According to the study of a defect in DD-RSH-CAM (with r2SCAN+rVV10's lattice and size correction), S vacancy in RbAg2AsS4 (space group P3121) has a DD-RSH-CAM donor transition level below the conduction band minimum of 2.48 eV, an acceptor charge transition level (CTL) of the defect above E$_{V}$ in DD-RSH-CAM of 2.93 eV and an energy distance from the anion vacancy's deepest charge transition level to the closer band edge with the DD-RSH-CAM hybrid functional of 0.61 eV.

According to the study of a defect in DD-RSH-CAM (with r2SCAN's lattice and size correction), a H interstitial in BaHfSi3O9 (space group P-6c2, no. 188) has a DD-RSH-CAM donor transition level below the conduction band minimum of 2.83 eV, an acceptor charge transition level (CTL) of the defect above E$_{V}$ in DD-RSH-CAM of 5.89 eV, a depth of the deepest CTL from the closest band edge (DD-RSH-CAM functional) of 2.83 eV and a formation energy of interstitial H⁺ with the Fermi level at the valence band maximum (DD-RSH-CAM, H$_{2}$ gas reference) of -3.86 eV.

At the the study of a defect in DD-RSH-CAM (with r2SCAN's lattice and size correction) level, interstitial H in Zn2GeO4 (space group I-42d) shows a DD-RSH-CAM donor transition level below the conduction band minimum of 0.27 eV, an acceptor charge transition level (CTL) of the defect above E$_{V}$ in DD-RSH-CAM of 5.56 eV, a depth of the deepest CTL from the closest band edge (DD-RSH-CAM functional) of 0.27 eV and a formation energy of interstitial H⁺ with the Fermi level at the valence band maximum (DD-RSH-CAM, H$_{2}$ gas reference) of -3.57 eV.

According to the study of a defect in DD-RSH-CAM (with r2SCAN's lattice and size correction), a Se-site vacancy (VSe) in tetragonal AgZn$_{2}$BSe$_{4}$ (space group I$\bar{4}$2m, #121) has a DD-RSH-CAM donor transition level below the conduction band minimum of 1.54 eV, an acceptor charge transition level (CTL) of the defect above E$_{V}$ in DD-RSH-CAM of 2.02 eV and an energy distance from the anion vacancy's deepest charge transition level to the closer band edge with the DD-RSH-CAM hybrid functional of 1.15 eV.

At the a hydrogen-like model (on r2SCAN+rVV10's band mass) level, a N-site vacancy (VN) in rhombohedral HgHfN$_{2}$ (space group R$\bar{3}$m, #166) (remark: a hydrogen-like estimate) shows a DD-RSH-CAM donor transition level below the conduction band minimum of 0.01 eV and an energy distance from the anion vacancy's deepest charge transition level to the closer band edge with the DD-RSH-CAM hybrid functional of 0.01 eV.

According to the study of a defect in DD-RSH-CAM (with r2SCAN+rVV10's lattice and size correction), I vacancy in Ag2HgSI2 (space group Cmc21) has a DD-RSH-CAM donor transition level below the conduction band minimum of 1.31 eV, an acceptor charge transition level (CTL) of the defect above E$_{V}$ in DD-RSH-CAM of 1.91 eV and an energy distance from the anion vacancy's deepest charge transition level to the closer band edge with the DD-RSH-CAM hybrid functional of 1.31 eV.

According to the study of a defect in DD-RSH-CAM (with r2SCAN's lattice and size correction), substitutional Cu on the Mg site (CuMg) in tetragonal ordered Mg$_{0.5}$Zn$_{0.5}$O (space group I4$_{1}$/amd, #141) has a DD-RSH-CAM donor transition level below the conduction band minimum of 4.29 eV, an acceptor charge transition level (CTL) of the defect above E$_{V}$ in DD-RSH-CAM of 4.76 eV and a depth of the deepest CTL from the closest band edge (DD-RSH-CAM functional) of 1.07 eV.

At the the study of a defect in DD-RSH-CAM (with r2SCAN's lattice and size correction) level, substitutional N on the O site (NO) in rhombohedral PbLaMgTaO$_{6}$ (space group R3, #146) shows a DD-RSH-CAM donor transition level below the conduction band minimum of 3.92 eV, an acceptor charge transition level (CTL) of the defect above E$_{V}$ in DD-RSH-CAM of 1.62 eV and a depth of the deepest CTL from the closest band edge (DD-RSH-CAM functional) of 1.62 eV.

According to the study of a defect in DD-RSH-CAM (with r2SCAN's lattice and size correction), substitutional F on the O site (FO) in orthorhombic Al$_{3}$BO$_{6}$ (space group Pnma, #62) has a DD-RSH-CAM donor transition level below the conduction band minimum of 2.74 eV, an acceptor charge transition level (CTL) of the defect above E$_{V}$ in DD-RSH-CAM of 7.00 eV and a depth of the deepest CTL from the closest band edge (DD-RSH-CAM functional) of 2.74 eV.

At the the study of a defect in DD-RSH-CAM (on r2SCAN's structures) level, a N-site vacancy (VN) in monoclinic MgZnSnGeN$_{4}$ (space group Pc, #7) shows a DD-RSH-CAM donor transition level below the conduction band minimum of 0.13 eV and an energy distance from the anion vacancy's deepest charge transition level to the closer band edge with the DD-RSH-CAM hybrid functional of 0.65 eV.

According to the study of a defect in DD-RSH-CAM (with r2SCAN's lattice and size correction), a H interstitial defect (H$_{i}$) in chalcopyrite lithium gallium ditelluride has a DD-RSH-CAM donor transition level below the conduction band minimum of 1.42 eV, an acceptor charge transition level (CTL) of the defect above E$_{V}$ in DD-RSH-CAM of 1.48 eV, a depth of the deepest CTL from the closest band edge (DD-RSH-CAM functional) of 1.42 eV and a formation energy of interstitial H⁺ with the Fermi level at the valence band maximum (DD-RSH-CAM, H$_{2}$ gas reference) of 0.59 eV.

At the the study of a defect in DD-RSH-CAM (with r2SCAN+rVV10's lattice and size correction) level, S vacancy in LiBaAgSnS4 (space group I-4) shows a DD-RSH-CAM donor transition level below the conduction band minimum of 2.46 eV and an energy distance from the anion vacancy's deepest charge transition level to the closer band edge with the DD-RSH-CAM hybrid functional of 0.84 eV.

According to a hydrogen-like model (on r2SCAN+rVV10's band mass), a N-site vacancy (VN) in monoclinic CdInAlGeN$_{4}$ (space group Pc, #7) (remark: a hydrogen-like estimate) has a DD-RSH-CAM donor transition level below the conduction band minimum of 0.02 eV.

At the the study of a defect in DD-RSH-CAM (with r2SCAN's lattice and size correction) level, a H interstitial defect (H$_{i}$) in wurtzite beryllium telluride shows a DD-RSH-CAM donor transition level below the conduction band minimum of 2.31 eV, an acceptor charge transition level (CTL) of the defect above E$_{V}$ in DD-RSH-CAM of 0.84 eV, a depth of the deepest CTL from the closest band edge (DD-RSH-CAM functional) of 0.84 eV and a formation energy of interstitial H⁺ with the Fermi level at the valence band maximum (DD-RSH-CAM, H$_{2}$ gas reference) of 1.53 eV.

According to the study of a defect in DD-RSH-CAM (on r2SCAN+rVV10's structures), an I-site vacancy (VI) in tetragonal Rb$_{2}$Cd$_{2}$AsI$_{3}$ (space group P$\bar{4}$m2, #115) has a DD-RSH-CAM donor transition level below the conduction band minimum of 0.79 eV, an acceptor charge transition level (CTL) of the defect above E$_{V}$ in DD-RSH-CAM of 1.92 eV and an energy distance from the anion vacancy's deepest charge transition level to the closer band edge with the DD-RSH-CAM hybrid functional of 0.79 eV.

According to the study of a defect in DD-RSH-CAM (with r2SCAN's lattice and size correction), S vacancy in KLiS (space group P4/nmm) has a DD-RSH-CAM donor transition level below the conduction band minimum of 1.74 eV and a depth of the deepest CTL from the closest band edge (DD-RSH-CAM functional) of 2.42 eV.